monoclinic P21/c HfO2 with 6.25% cation-site Nd doping and 1.56% of O sites vacant for charge compensation, Hf30Nd2O63 SQS supercell, one configuration, matched to the polar phase's (001) plane at 0% biaxial strain, own lowest-energy orientation; HSE06 on r2SCAN+rVV10 geometries (remark: not checked against measurements; 4f levels left out); highest filled level relative to the polar Pca21 film's (aligned at the anions): -0.06 eV; lowest empty level relative to the polar Pca21 film's (aligned at the anions): 0.11 eV
t-phase Hf0.5Zr0.5O2 (P42/nmc) with 6.25% Sr (cation-site basis) and 3.12% compensating O vacancies (O-site basis), Hf15Zr15Sr2O62 SQS supercell, one configuration, matched to the polar phase's (111) plane at 0% biaxial strain, own lowest-energy orientation; HSE06 on r2SCAN+rVV10 geometries (remark: not checked against measurements; the tetragonal cell is distorted, and is tetragonal only on average); highest filled level relative to the polar Pca21 film's (aligned at the anions): -0.10 eV; lowest empty level relative to the polar Pca21 film's (aligned at the anions): 0.37 eV
monoclinic P21/c ZrO2 with 6.25% cation-site Ga doping and 1.56% of O sites vacant for charge compensation, Zr30Ga2O63 SQS supercell, one configuration, matched to the polar phase's (111) plane at +1% biaxial strain, own lowest-energy orientation; HSE06 on r2SCAN+rVV10 geometries (remark: not checked against measurements); highest filled level relative to the polar Pca21 film's (aligned at the anions): -0.13 eV; lowest empty level relative to the polar Pca21 film's (aligned at the anions): -0.09 eV
Ba-doped antipolar orthorhombic Pbca Hf0.5Zr0.5O2 with 3.12% Ba on the cation sites and 1.56% charge-compensating O vacancies on the O sites, Zr16Hf15BaO63 SQS supercell, one configuration, matched to the polar phase's (111) plane at +1% biaxial strain, own lowest-energy orientation; HSE06 on r2SCAN+rVV10 geometries (remark: not checked against measurements); highest filled level relative to the polar Pca21 film's (aligned at the anions): -0.07 eV; lowest empty level relative to the polar Pca21 film's (aligned at the anions): 0.01 eV